DFT results

* ZrO2 (orthorhombic, Pca21, polar) with 1.56% of the anions replaced by N and 1.56% by H, stress-free, Zr32O62NH cell, single domain, axis 1 the long one and 3 along the polarization as counted from fluorite: DFT-LDA (remark: not checked against measurements) elastic constant C11 404 GPa, elastic constant C22 392 GPa, elastic constant C33 379 GPa, elastic constant C23 135 GPa, elastic constant C13 130 GPa, elastic constant C12 166 GPa
* borophosphosilicate glass (BPSG) with 3 B and 2 P atoms per 14 Si atoms (Si28B6P4O75 cell), reaction Si-O + H2S → Si-SH + H-O of one molecule with one Si-O bond, at one 1.61 Å bond picked as typical, with the attacked Si bonded to 4 O, and the leaving O to 2 Si at an angle of 150° to the bond: transition-state theory on r²SCAN+rVV10 (remark: not checked against measurements; the glass is a bond-switching model; may be several orders of magnitude too high; no tunnelling or back reaction) log10 of the rate constant in s⁻¹ (once the molecule is beside the bond, 25 °C) -31.5, log10 of the rate per bond in s⁻¹ (in equilibrium with the gas at 1 bar, 25 °C) -33.8
* aluminum nitride [F-43m, no. 216], (111) slab, 20.2 Å slab, relaxed in the 1×1 cell, cut between atomic planes 1.89 Å apart, with Al outermost on one side and N on the other: DFT (r2SCAN) (remark: may depend on the slab's thickness) work function (on the side cut with Al outermost) 4.58 eV, work function (on the side cut with N outermost) 5.75 eV
* wurtzite Zn0.67Mg0.33O(0001) film sandwiched between Al-terminated RhAl(001) electrodes under short-circuit conditions, 8 cation planes thick, ordered alloy with zigzag chains of the rarer cation, CsCl-type RhAl strained to fit the film, single domain: r²SCAN+rVV10 (remark: the same calculation in HSE06 missed its lab check; the electrode is strained by up to 5.8%; an interface reacted; a band edge is near the Fermi level in r2SCAN+rVV10, so carriers may spill into the film) electron barrier (interface that the polarization points away from) -0.77 eV, electron barrier (interface that the polarization points toward) -0.16 eV, hole barrier (interface that the polarization points away from) 2.90 eV, hole barrier (interface that the polarization points toward) 2.29 eV
* AlF3, recoiling F atom, α-AlF3 structure, bonded to 2 Al, 176-atom cell at 0 K, kicked along [0.86 0.14 -1 0.32], 29° from pointing at a bonded neighbour, on a line that passes 0.9 Å from the Al atom 1.6 Å ahead: r²SCAN molecular dynamics greatest kinetic energy of any other atom (after a recoil of 29.7 eV) 6.3 eV
* H2F3⁻-mediated Si–O bond scission in the SiO2 model cluster Si(OSiH3)2(OH)-OH in water, 3 further explicit waters, etchant at 1 mol/L, associative path: r²SCAN-D4/SMD//B3LYP-D4 (remark: this method missed its lab check) Gibbs energy of the reactant complex relative to the separated reactants (25 °C) 2.6 kJ/mol, Gibbs energy of the first transition state relative to the separated reactants (Si-F forms and H transfer, 25 °C) 46.0 kJ/mol, Gibbs energy of the intermediate relative to the separated reactants (adduct, 25 °C) 15.0 kJ/mol, Gibbs energy of the second transition state relative to the separated reactants (Si-O breaks, 25 °C) 24.4 kJ/mol, Gibbs energy of the product complex relative to the separated reactants (25 °C) 2.2 kJ/mol
* β-Si3N4(0001) surface with 6.0 OH groups and 6.0 NH groups per nm², etch step (*N)SiF3 + HF(g) + NH3(g) → *NH + NH3(g) + SiF4(g) (HF breaking the last Si-N back bond, with NH3 as the proton's relay; once the site has reacted with 2 HF), 1.50 nm² cell: transition-state theory on HSE06-D3(BJ)//r²SCAN+rVV10 (remark: r2SCAN+rVV10 missed its lab check on barriers; a higher saddle may lie on the way; a proton is already shared or passed in the adsorbed state; the adsorbed state has already changed a bond; the surface is metastable, as it has a lower form) log10 of the rate constant of crossing the barrier in s⁻¹ (from the adsorbed state, 25 °C) -10.3, log10 of the rate constant of crossing the barrier in s⁻¹ (from the adsorbed state, 250 °C) -0.5
* hawleyite (cadmium(II) sulfide), bromine dopant on a sulfur site (Br_S): DD-RSH-CAM (remark: a further charge may be stable; this method missed its lab check) highest stable charge 1 e, lowest stable charge 0.00 e
* a-In-Zn-O (cation ratio In:Zn = 1:1), In atom (bonded to 4 O and 1 H; to 5 O without the defect; 1.99 Å from the defect) at an O vacancy holding one H (charge +1; as H on metal; the missing O was bonded to 2 In and 2 Zn; nearest metals Zn at 1.9 Å, In at 2.1 Å, In at 2.2 Å, Zn at 2.3 Å and Zn at 3.0 Å): DFT (r2SCAN) (remark: not checked against measurements; a learned potential made the glass; without the cell's charged background, about 0.2 eV higher per unit of positive charge; with the core hole its sign may differ) initial-state In 1s binding-energy shift (relative to its element's mean in the defect-free film) 0.21 eV, initial-state In 1s binding-energy shift (relative to the same atom without the defect) 0.45 eV
* monoclinic ZrO2 (-111) slab, initially bare and then modified by exchanging O for 2 Br (6.8 per nm²), recoil ejection of ZrBr3 from the surface, kick along the outward normal to the group ZrBr3 as a whole, which has 3 Zr-Br bonds to the surface and whose Zr lies 2.12 Å below the highest atom, 1.33 nm² cell at 0 K: r²SCAN molecular dynamics (remark: not checked against measurements; may be off, as the trajectory didn't conserve energy well; the threshold for a recoil of one of its atoms alone could be quite different) threshold recoil energy (at which the Zr leaves as ZrBr4) 2.26 eV
* the reaction Rh(MeCp)(chd)* → Rh(cyclo[C(CH2)CHCHCHCH])(chd)* + H* on Rh(211) precovered with 7.9 O per nm², 1.78 nm² cell, chd: 1,3-cyclohexadiene: optB88-vdW//rev-vdW-DF2 (remark: the same calculation in rev-vdW-DF2 missed its lab check on clean surfaces' barriers; the layer rearranges into a higher form than its reference, and a lower one may exist) energy of the transition state relative to the gas-phase reactant -0.72 eV
* adsorbate-free Ir (111) facet, Co atom (bonded to 4 C, and to 2 Ir of the surface) of intact adsorbed dicobalt hexacarbonyl tert-butylacetylene, coverage 0.63 per nm²: r²SCAN on r²SCAN+rVV10 geometries (remark: partly dissociated, with a bond stretched by over 18%; at best metastable, as a reacted form is lower) Bader charge of Co (ground state) 0.55 e, Bader charge of Co (with the core hole, counting its charge) 0.39 e, adsorbate's gain of Bader electrons with the core hole (which overstates the charge transfer) 0.96
* Ga2O3 (amorphous), Ga atom (neighbours O at 1.85, 1.88, 1.96, 2.01 and 2.17 Å; nearest metal Ga at 3.03 Å; 1.77 Å from the defect) at an O vacancy (charge +2; the missing O was bonded to 3 Ga; nearest metals Ga at 1.8 Å, Ga at 2.5 Å, Ga at 2.5 Å, Ga at 2.5 Å and Ga at 3.1 Å): HSE06 ΔSCF on r²SCAN geometries (remark: not checked against measurements; a learned potential made the glass; includes a lasting rearrangement of the glass; without the cell's charged background, about 0.2 eV higher per unit of positive charge) core-level Ga 2p binding-energy shift (relative to its element's mean in the defect-free film) 0.78 eV
* amorphous In-Ga-Zn oxide (In:Ga:Zn = 3:2:1), O atom (bonded to 1 In, 1 Ga and 1 Zn; 3.23 Å from the defect) at interstitial H (charge -1; as a hydroxyl; nearest metals Ga at 2.3 Å, Ga at 2.6 Å, Zn at 2.6 Å, Ga at 2.7 Å and In at 2.9 Å): DFT (r2SCAN) (remark: such values missed their lab check; a learned potential made the glass; it may ionize in a larger cell; metals trap two of the electrons, and in HSE06 such forms are almost never as stable as charge +1) quadrupole coupling C_Q of ¹⁷O -3.91 MHz, field-gradient asymmetry η 0.52
* TiSi2(001) (Strukturbericht C54, clean surface), surface Ti atom (bonded to H and 8 Si, and to Si of the adsorbate; level with the adsorbate-free surface's top heavy atom; one of 2 alike) beside intact adsorbed SiH3, coverage 0.64 per nm²: r²SCAN+rVV10 (remark: the thin slab distorts; the surface is metastable, as it has a lower form) bond length Ti-H 1.85 Å, shortest bond length Ti-Si 2.55 Å, longest bond length Ti-Si 2.97 Å, bond length Ti-Si (to the adsorbate) 2.89 Å
* tetragonal rutile stannic oxide, technetium dopant on a tin site (Tc_Sn), charge 0, spin 3/2, about D2h symmetry, nucleus: Sn with 6 O at 2.06 to 2.07 Å, 3.71 Å from the atom with the most spin, mean of 4 alike, the lower in isotropic coupling's size of 2 such: hybrid DFT (HSE06) (remark: the isotropic part lacks core polarization) principal ¹¹⁹Sn hyperfine value (smallest in size) -26.9 MHz, principal ¹¹⁹Sn hyperfine value (middle in size) -27.2 MHz, principal ¹¹⁹Sn hyperfine value (largest in size) -32.2 MHz